formula	symmetry	method	result
La₃Ir₄Ga₂	C2/m, #12	r²SCAN	La 5d orbital occupancy per atom 2.1; normalized first moment of the occupied La 5d projected density of states about E_F -2.58 eV; La 4f orbital occupancy per atom 0.2; normalized first moment of the occupied La 4f projected density of states about E_F -1.85 eV; Ir 5d orbital occupancy per atom 8.0; normalized first moment of the occupied Ir 5d projected density of states about E_F -2.49 eV
Nb₄WIr₅	P4/mmm, #123	r²SCAN	Nb 4d orbital occupancy per atom 4.2; normalized first moment of the occupied Nb 4d projected density of states about E_F -2.68 eV; W 5d orbital occupancy per atom 4.8; normalized first moment of the occupied W 5d projected density of states about E_F -3.24 eV; Ir 5d orbital occupancy per atom 7.9; normalized first moment of the occupied Ir 5d projected density of states about E_F -3.29 eV
Ca₂CoAl₄Ge₂	I4/mmm, #139	r²SCAN	Ge-site V_zz 0.44 ×10²¹ V/m²; asymmetry parameter η of the Ge EFG tensor 0.00; absolute value of the nuclear quadrupole coupling constant of germanium 2.07 MHz; frequency of the uppermost Ge NQR line 0.344 MHz
La₅AgAl₄	P4/mmm, #123	r²SCAN	reflectance dip wavelength 550 nm; reflectivity at the dip wavelength 56 %
Ag₅Au	Cmmm, #65	r²SCAN	modulus of rigidity (G) 29.4 GPa; E 81.0 GPa; Poisson's ratio 0.38; mass density 11.8 g/cm³; bulk modulus −V(∂P/∂V) 111 GPa; Ranganathan–Ostoja-Starzewski anisotropy index 1.3
Nb2VFe	P4/mmm	r²SCAN	ρ × λ (worst axis) 9.50 ×10⁻¹⁶ Ω m²; degree of transport spin polarisation -13 %
LuSeI	Pmmn, #59	r2SCAN+rVV10	average electron effective mass 0.65 mₑ
Zr3Ni2Si3	Cmcm	r²SCAN	free-carrier plasma frequency 3.13 eV; rms Fermi velocity ⟨v_F²⟩^(1/2) 3.68 ×10⁵ m/s; electrical resistivity times electron MFP 19.2 ×10⁻¹⁶ Ω m²; min. plasma freq. 2.46 eV; maximum Drude plasma frequency 3.44 eV; ρλ product along the best axis 15.7 ×10⁻¹⁶ Ω m²